Computed values

Within DFT-r2SCAN, PdV4 (Fmmm) (under 4 GPa) is found to have a longest distance from V to its first shell of neighbours of 3.077 Å and a change in volume of -1.912 %.
Within DFT-HSE06, Ba2VO3H (Immm) (at 12 GPa) is found to have a longest distance from V to its first shell of neighbours of 1.959 Å and a change in volume of -9.208 %.
Hf2ZrVN4 (Pmmm) (at 12 GPa) was studied in DFT-r2SCAN, where its longest distance from V to its first shell of neighbours equals 2.213 Å and its change in volume equals -4.131 %.
Ru7NiV2Si6 (Fmm2) (biaxial ε_∥ = -1.5%, (001) plane) was studied in DFT-r2SCAN, where its longest distance from V to its first shell of neighbours equals 3.052 Å and its strain normal to the (001) plane equals 1.470 %.
TiVO4 (Pmc21) (-0.75% biaxial strain in the (001) plane) was studied in DFT-PBEsol, where its longest distance from V to its first shell of neighbours equals 1.924 Å and its strain normal to the (001) plane equals -0.148 %.
Within DFT-r2SCAN, IrV5 (Cmmm) is found to have a longest distance from V to its first shell of neighbours of 3.033 Å.
Within DFT-PBEsol, V2CrCN2 (Fmmm) (biaxial ε_∥ = +1%, (001) plane) is found to have a longest distance from V to its first shell of neighbours of 2.177 Å and a strain normal to the (001) plane of -0.504 %.
Within DFT-r2SCAN, CV2 (Pbcn) is found to have a longest distance from V to its first shell of neighbours of 2.037 Å.
V2WC (Cmcm) (+3% uniaxial deformation along [100]) was studied in DFT-r2SCAN, where its longest distance from V to its first shell of neighbours equals 2.411 Å and its mean transverse strain equals -0.920 %.
Within DFT-r2SCAN, V5Ge (Cmmm) (-0.75% biaxial strain in the (100) plane) is found to have a longest distance from V to its first shell of neighbours of 3.123 Å and a strain normal to the (100) plane of 0.716 %.
VLi3O4 (P2/c) (-1% uniaxial deformation along [010]) was studied in DFT-HSE06, where its longest distance from V to its first shell of neighbours equals 1.847 Å and its mean transverse strain equals 0.173 %.
Within DFT-r2SCAN, W2VSi6 (Immm) (+0.8% uniaxial deformation along [100]) is found to have a longest distance from V to its first shell of neighbours of 2.569 Å and a mean transverse strain of -0.213 %.
Within DFT-r2SCAN, WV2O8 (Cmm2) (biaxial ε_∥ = +0.5%, (001) plane) is found to have a longest distance from V to its first shell of neighbours of 2.003 Å and a strain normal to the (001) plane of -0.543 %.
Within DFT-r2SCAN, CoMnV6 (Cmmm) (under 5 GPa) is found to have a longest distance from V to its first shell of neighbours of 2.939 Å and a change in volume of -2.127 %.
VPrOSe2 (C2/m) (biaxial ε_∥ = -1.5%, (001) plane) was studied in DFT-PBEsol, where its longest distance from V to its first shell of neighbours equals 2.544 Å and its strain normal to the (001) plane equals 1.107 %.
Within r2SCAN+D3(BJ), V2PtS6 (C2/m) (-2% uniaxial deformation along [010]) is found to have a longest distance from V to its first shell of neighbours of 2.483 Å and a mean transverse strain of 0.373 %.
Within DFT-r2SCAN, FeWV6 (Amm2) (biaxial ε_∥ = +0.5%, (001) plane) is found to have a longest distance from V to its first shell of neighbours of 3.046 Å and a strain normal to the (001) plane of -0.597 %.
VP4 (C2/c) (biaxial ε_∥ = +1%, (100) plane) was studied in DFT-r2SCAN, where its longest distance from V to its first shell of neighbours equals 2.435 Å and its strain normal to the (100) plane equals -0.465 %.
Within DFT-r2SCAN, V3BaO8 (C2/m) (biaxial ε_∥ = +2%, (001) plane) is found to have a longest distance from V to its first shell of neighbours of 1.914 Å and a strain normal to the (001) plane of -1.600 %.
Within rVV10, VHf2SeS5 (Cm) (at 3 GPa) is found to have a longest distance from V to its first shell of neighbours of 2.505 Å and a change in volume of -6.540 %.
VWMo2Se5Te3 (Pm) (under 4.5 GPa) was studied in r2SCAN+D3(BJ), where its longest distance from V to its first shell of neighbours equals 2.645 Å and its change in volume equals -8.048 %.
Within DFT-r2SCAN, V2MgO5 (Cmcm) is found to have a longest distance from V to its first shell of neighbours of 1.633 Å.
Within DFT-r2SCAN, V2Ti3N4 (C2/m) (under 8 GPa) is found to have a longest distance from V to its first shell of neighbours of 2.075 Å and a change in volume of -2.854 %.
Within DFT-r2SCAN, Ni3CoV4Si4 (Pmm2) (under 4 GPa) is found to have a longest distance from V to its first shell of neighbours of 2.969 Å and a change in volume of -2.046 %.